Simulation summary

1. ScTi2Al4 [I4/mmm], neutral Sc interstitial, 28-atom cell, from the pure elements: DFT-r2SCAN defect formation enthalpy ΔHf 2.30 eV